r²SCAN gives Cl substituting for Ni at the (110) twin boundary in MnP-type NiSi (substituting for Ni 1.9 Å from the boundary plane, one solute atom per 0.68 nm²) (remark: not checked against measurements) a segregation energy from a substitutional site in bulk NiSi (negative if bound) of -0.57 eV.